- PtAl2 (space group #225), isolated [110] wire in vacuum, 1.14 nm in diameter,, 25 atoms per repeat, as Al16Pt9: PBEsol on rescaled r2SCAN geometries (remark: this method missed its lab check on elements' work functions) work function 4.32 eV
- CH2CCH2O* dissociation to CH2CCH2* + O* at the (0001) surface of cobalt: harmonic transition-state theory on optB88-vdW//rev-vdW-DF2 (remark: the same calculation in rev-vdW-DF2 missed its lab check on barriers; the program warned about an electronic state) log10 of the backward rate constant in s⁻¹ (300 °C, per site at unit coverages) 3.3
- single adatom of Al at a step of type A (square microfacet) on Ag(111): r2SCAN+rVV10 (remark: this method missed its lab check on metal adatoms; one such structure, met by chance) adsorption energy from the free atom, once it has entered or rearranged the surface -3.689 eV
- SiH2Cl on the Si-terminated (112) surface of tetragonal MoSi2 bearing 1.8 C6H6 species per nm², 1.65 nm² cell: rev-vdW-DF2 (remark: this method missed its lab check on clean surfaces) formation energy (against SiH4(g), HCl(g) and H2(g)) -1.54 eV